| crystal | system | method | remark | log10(k_d/s⁻¹) for desorption at 200 °C | log10(k_d/s⁻¹) for desorption at 300 °C | log10(k_d/s⁻¹) for desorption at 400 °C |
|---|---|---|---|---|---|---|
| Mo(PhEt)2 adsorbed on Mo(321) | PhEt: ethylbenzene | detailed balance with unit sticking on RPBE//rev-vdW-DF2 | the same calculation in rev-vdW-DF2 missed its lab check on binding energies | -13.7 | -8.2 | -4.4 |
| Si-terminated hexagonal MoSi2(10-11) with adsorbed C2H6 | - | detailed balance with unit sticking on rev-vdW-DF2 | this method missed its lab check on binding energies | 11.6 | 11.9 | 12.1 |
| Ru(C6H6)(chd) adsorbed on Ru(0001) | chd: 1,3-cyclohexadiene | detailed balance with unit sticking on r2SCAN+rVV10//rev-vdW-DF2 | the same calculation in rev-vdW-DF2 missed its lab check on binding energies | -5.2 | -1.3 | 1.4 |